With DFT (LDA), we obtain for tetragonal As2Pd2Sr in I4/mmm a density of states within about 0.2 eV of the Fermi energy of 0.369 states/eV per atom.
With DFT (PBE), we obtain for monoclinic Mo5W in P2/m (uniaxial [100] strain of -1.5%, laterally clamped) a density of states within about 0.2 eV of the Fermi energy of 0.585 states/eV per atom.
With DFT (LDA), we obtain for monoclinic CdPbS2 in Cm a density of states within about 0.2 eV of the Fermi energy of 0.081 states/eV per atom.
With DFT (PBE), we obtain for L10 GaTi a density of states within about 0.2 eV of the Fermi energy of 0.730 states/eV per atom and a Fermi velocity averaged over the Fermi surface of 4.148 10⁵ m/s.
With DFT (r2SCAN), we obtain for hexagonal AgAl in P-6m2 a density of states within about 0.2 eV of the Fermi energy of 0.217 states/eV per atom and a Fermi velocity averaged over the Fermi surface of 10.54 10⁵ m/s.
With DFT (LDA), we obtain for hexagonal AgMgP2 in P-6m2 (at a pressure of 6 GPa) a density of states within about 0.2 eV of the Fermi energy of 0.382 states/eV per atom and a Fermi velocity averaged over the Fermi surface of 7.596 10⁵ m/s.
Calculations on hexagonal MnSe2Zn in P-6m2 with DFT (LDA) (remark: doubtful) yield a density of states within about 0.2 eV of the Fermi energy of 0.385 states/eV per atom and a degree of spin polarisation around E_F of -7.01 %.
With DFT (PBEsol), we obtain for petříčekite (CuSe2) ((001)-plane biaxial strain: -0.8%) a density of states within about 0.2 eV of the Fermi energy of 0.484 states/eV per atom, an E(ε) − E(0) of 0.922 meV per atom and a mean biaxial stress (tension positive) of -1.036 GPa.
With DFT (r2SCAN), we obtain for AuGaSeTe in P3m1 a density of states within about 0.2 eV of the Fermi energy of 0.165 states/eV per atom and a Fermi velocity averaged over the Fermi surface of 3.014 10⁵ m/s.
Calculations on tetragonal CNV8 in P4/mmm (at a pressure of 9 GPa) with DFT (LDA) yield a density of states within about 0.2 eV of the Fermi energy of 1.241 states/eV per atom.
Calculations on cubic Co2MnTi in Fm-3m with DFT (PBEsol) yield a density of states within about 0.2 eV of the Fermi energy of 0.485 states/eV per atom, a Fermi velocity averaged over the Fermi surface of 2.854 10⁵ m/s, a degree of spin polarisation around E_F of 49.92 % and a maximum spin magnetic moment on a single atom of 2.995 Bohr magnetons.
Calculations on hexagonal GeTiW in P-62m ((11-20)-plane biaxial strain: -1%) with DFT (r2SCAN) yield a density of states within about 0.2 eV of the Fermi energy of 0.752 states/eV per atom, an E(ε) − E(0) of 2.681 meV per atom and a mean biaxial stress (tension positive) of -2.663 GPa.